Calculated properties

PtCuGaAl [F4̄3m] by LDA -> electronic DOS in a window of about ±0.2 eV centered on the Fermi energy 0.239 states/eV per atom, average Fermi velocity 10.73 10⁵ m/s
Au₄Ag₂Bi₃ [C2/m], same cell size and shape as Au₄Ag₂In₃ by HSE06 -> electronic DOS in a window of about ±0.2 eV centered on the Fermi energy 0.312 states/eV per atom
VNi₂Pb [P2₁/m] by LDA -> electronic DOS in a window of about ±0.2 eV centered on the Fermi energy 1.030 states/eV per atom
PtPd2Au [P4/mmm], +2% biaxial strain in the (001) plane by r²SCAN -> electronic DOS in a window of about ±0.2 eV centered on the Fermi energy 1.387 states/eV per atom, average Fermi velocity 2.763 10⁵ m/s, average in-plane stress (tensile positive) 2.225 GPa